Calculated properties

With DFT-r2SCAN, we obtain for orthorhombic RhSc₃Si₂Y₃ [Amm2, #38] a fractional change in magnetic moment per fractional change in volume of 0.36 and a bulk modulus of 82.1 GPa.
Calculations on orthorhombic CsCuF₆Ga [Imma, #74] with DFT-HSE06 yield a calculated band gap of 4.5 eV.
With r²SCAN+rVV10, we obtain for orthorhombic FrLaMnSe₃ [Cmcm, #63] a magnetic moment per atom of 0.0 μB per atom.
Calculations on cubic Pt₄SrY [F4̄3m, #216] with DFT-r2SCAN yield an interband contribution to ε2 at 0.5 eV of 37, an interband contribution to ε2 at 0.75 eV of 37, an interband contribution to ε2 at 1 eV of 43, an interband contribution to ε2 at 1.25 eV of 25, an interband contribution to ε2 at 1.5 eV of 26 and an interband contribution to ε2 at 2 eV of 22.
Calculations on Sr(O2)Br2 [C2/m] with DFT-HSE06 yield a calculated smallest direct band-gap energy Eg,dir of 4.70 eV.
Calculations on tetragonal AuCu₄La₂Sn₃ [P4̄m2, #115] with DFT-r2SCAN yield a dNN(Cu–Sn) of 2.53 Å, a dNN(Cu–Au) of 2.60 Å and a dNN(La–Cu) of 3.38 Å.
Calculations on tetragonal FeGeO₆Sb [P4₂nm, #102] with r²SCAN+U yield a zz component of the Fe electric-field-gradient tensor in its principal axis system of 2.75 ×10²¹ V/m², an asymmetry parameter η of the Fe EFG tensor of 0.29, a zz component of the Ge electric-field-gradient tensor in its principal axis system of -2.60 ×10²¹ V/m², an asymmetry parameter η of the Ge EFG tensor of 0.34, a magnitude of e²qQ/h at the Ge site of 12.3 MHz and a max. NQR freq. (Ge) of 2.03 MHz.
With DFT-r2SCAN, we obtain for orthorhombic PdTa₃ [Cmmm, #65] an incompressibility of 208 GPa.